DFT results

trigonal NbSi<sub>2</sub>C<sub>3</sub> (P3m1) by PET-OMat-S (machine-learned potential) => VRH shear modulus G 103.6 GPa, VRH Young's modulus 263.6 GPa, stiffness matrix element C11 372.3 GPa, stiffness matrix element C12 101.3 GPa, stiffness matrix element C13 92.37 GPa, stiffness matrix element C33 417.1 GPa
monoclinic yttrium aluminum nitride (YAlN<sub>2</sub>) (C2/m) by PET-OMAD-S (machine-learned potential) => VRH shear modulus G 57.22 GPa, VRH Young's modulus 149.6 GPa, Voigt-Reuss-Hill Poisson ratio ν<sub>VRH</sub> 0.307, longitudinal sound speed in the polycrystalline material 6.883 km/s, S-wave velocity of the polycrystalline material 3.629 km/s, Debye temperature from elastic constants 504.2 K
orthorhombic B<sub>5</sub>N<sub>2</sub>As<sub>3</sub> (Imm2) by PET-MAD-S 1.6 (machine-learned potential) => VRH shear modulus G 114.1 GPa, VRH Young's modulus 286.0 GPa, Voigt-Reuss-Hill Poisson ratio ν<sub>VRH</sub> 0.253, longitudinal sound speed in the polycrystalline material 8.327 km/s, S-wave velocity of the polycrystalline material 4.786 km/s, Debye temperature from elastic constants 729.1 K
CuAu2In (P4/mmm) by PET-OMAD-S (machine-learned potential) => VRH shear modulus G 17.53 GPa, VRH Young's modulus 50.23 GPa, stiffness matrix element C11 139.4 GPa, stiffness matrix element C12 106.8 GPa, stiffness matrix element C13 121.9 GPa, stiffness matrix element C33 145.4 GPa